Calculated properties

r2SCAN+D4 run on Ta2Te [P4/nmm, #129] finished: current spin polarization P (majority minus minority) = 0.0 %, rms group velocity of electrons at the Fermi energy = 2.20 10⁵ m/s, lowest Drude plasma frequency in any crystal direction = 1.52 eV, free-carrier plasma frequency along the direction where it is highest = 2.58 eV, resistivity–mean free path product = 24.6 10⁻¹⁶ Ω m², best-axis resistivity scaling figure of merit ρ_0 × λ = 20.4 10⁻¹⁶ Ω m²
r2SCAN+rVV10 run on Ta2BSe2 [R-3m, #166] finished: current spin polarization P (majority minus minority) = 0.0 %, rms group velocity of electrons at the Fermi energy = 6.11 10⁵ m/s, lowest Drude plasma frequency in any crystal direction = 1.63 eV, resistivity–mean free path product = 19.4 10⁻¹⁶ Ω m², best-axis resistivity scaling figure of merit ρ_0 × λ = 13.7 10⁻¹⁶ Ω m², resistivity–mean free path product along the least favorable axis = 108.4 10⁻¹⁶ Ω m²
r2SCAN+rVV10 run on CaAu2 [Imma] finished: current spin polarization P (majority minus minority) = 0.0 %, rms group velocity of electrons at the Fermi energy = 8.82 10⁵ m/s, lowest Drude plasma frequency in any crystal direction = 4.58 eV, resistivity–mean free path product = 16.1 10⁻¹⁶ Ω m², best-axis resistivity scaling figure of merit ρ_0 × λ = 12.7 10⁻¹⁶ Ω m², resistivity–mean free path product along the least favorable axis = 22.2 10⁻¹⁶ Ω m²
r²SCAN run on LaZn2Al2 [I4/mmm] finished: current spin polarization P (majority minus minority) = 0.0 %
r2SCAN+rVV10 run on Li8OF3 [R-3m] finished: current spin polarization P (majority minus minority) = 0.0 %
r²SCAN run on CsGa7 [R-3m] finished: current spin polarization P (majority minus minority) = 0.0 %, lowest Drude plasma frequency in any crystal direction = 0.96 eV, free-carrier plasma frequency along the direction where it is highest = 3.04 eV, resistivity–mean free path product = 49.6 10⁻¹⁶ Ω m², best-axis resistivity scaling figure of merit ρ_0 × λ = 35.8 10⁻¹⁶ Ω m², resistivity–mean free path product along the least favorable axis = 212.9 10⁻¹⁶ Ω m²
r²SCAN run on Ni4P [P-42_1c, #114] finished: current spin polarization P (majority minus minority) = 0.0 %, lowest Drude plasma frequency in any crystal direction = 2.33 eV, free-carrier plasma frequency along the direction where it is highest = 3.23 eV, resistivity–mean free path product = 12.5 10⁻¹⁶ Ω m², best-axis resistivity scaling figure of merit ρ_0 × λ = 10.6 10⁻¹⁶ Ω m², resistivity–mean free path product along the least favorable axis = 19.7 10⁻¹⁶ Ω m²
r²SCAN run on NbNi6Al [P6_3/mmc, #194] finished: current spin polarization P (majority minus minority) = 0.0 %, lowest Drude plasma frequency in any crystal direction = 2.33 eV, free-carrier plasma frequency along the direction where it is highest = 2.82 eV, resistivity–mean free path product = 37.4 10⁻¹⁶ Ω m², best-axis resistivity scaling figure of merit ρ_0 × λ = 26.1 10⁻¹⁶ Ω m², resistivity–mean free path product along the least favorable axis = 47.8 10⁻¹⁶ Ω m²
GGA-PBEsol run on Zr7N [R-3, #148] finished: current spin polarization P (majority minus minority) = 0.0 %
r²SCAN run on Ta6Cu4Ga3 [Pnma, #62] finished: current spin polarization P (majority minus minority) = 0.0 %, lowest Drude plasma frequency in any crystal direction = 1.39 eV, free-carrier plasma frequency along the direction where it is highest = 1.84 eV, resistivity–mean free path product = 36.3 10⁻¹⁶ Ω m², best-axis resistivity scaling figure of merit ρ_0 × λ = 27.6 10⁻¹⁶ Ω m², resistivity–mean free path product along the least favorable axis = 47.4 10⁻¹⁶ Ω m²
r²SCAN run on Na13Sn3Se2 [I4/mmm, #139] finished: current spin polarization P (majority minus minority) = 1 %, lowest Drude plasma frequency in any crystal direction = 0.24 eV, free-carrier plasma frequency along the direction where it is highest = 4.35 eV, resistivity–mean free path product = 30.0 10⁻¹⁶ Ω m², best-axis resistivity scaling figure of merit ρ_0 × λ = 20.1 10⁻¹⁶ Ω m², rms group velocity of electrons at the Fermi energy = 6.68 10⁵ m/s
r2SCAN+rVV10 run on CoPdTe4 [C2/m, #12] finished: current spin polarization P (majority minus minority) = 0.0 %, Fermi velocity = 7.23 10⁵ m/s, lowest Drude plasma frequency in any crystal direction = 3.26 eV, resistivity–mean free path product = 22.0 10⁻¹⁶ Ω m², best-axis resistivity scaling figure of merit ρ_0 × λ = 16.8 10⁻¹⁶ Ω m², resistivity–mean free path product along the least favorable axis = 33.6 10⁻¹⁶ Ω m²
r2SCAN+rVV10 run on Sr3Hg6Cd5Te2 [R-3m, #166] finished: current spin polarization P (majority minus minority) = 0.0 %, rms group velocity of electrons at the Fermi energy = 8.47 10⁵ m/s, resistivity–mean free path product = 24.0 10⁻¹⁶ Ω m², best-axis resistivity scaling figure of merit ρ_0 × λ = 16.2 10⁻¹⁶ Ω m², free-carrier plasma frequency along the direction where it is highest = 5.29 eV, range of the plasma energy ħω_p over all directions (highest minus lowest) = 4.62 eV
r2SCAN+rVV10 run on KAg5Se [Cmcm] finished: current spin polarization P (majority minus minority) = 0.0 %, rms group velocity of electrons at the Fermi energy = 8.85 10⁵ m/s, lowest Drude plasma frequency in any crystal direction = 0.88 eV, resistivity–mean free path product = 34.9 10⁻¹⁶ Ω m², best-axis resistivity scaling figure of merit ρ_0 × λ = 23.1 10⁻¹⁶ Ω m², resistivity–mean free path product along the least favorable axis = 238.9 10⁻¹⁶ Ω m²
r²SCAN run on Zr2Cu [I4/mmm] finished: current spin polarization P (majority minus minority) = 0.0 %, lowest Drude plasma frequency in any crystal direction = 3.41 eV, free-carrier plasma frequency along the direction where it is highest = 4.00 eV, resistivity–mean free path product = 16.2 10⁻¹⁶ Ω m², best-axis resistivity scaling figure of merit ρ_0 × λ = 14.1 10⁻¹⁶ Ω m², resistivity–mean free path product along the least favorable axis = 23.4 10⁻¹⁶ Ω m²
r²SCAN run on CaIrGe2 [Immm, #71] finished: current spin polarization P (majority minus minority) = 0.0 %, lowest Drude plasma frequency in any crystal direction = 1.67 eV, free-carrier plasma frequency along the direction where it is highest = 4.50 eV, resistivity–mean free path product = 19.9 10⁻¹⁶ Ω m², best-axis resistivity scaling figure of merit ρ_0 × λ = 12.2 10⁻¹⁶ Ω m², resistivity–mean free path product along the least favorable axis = 52.5 10⁻¹⁶ Ω m²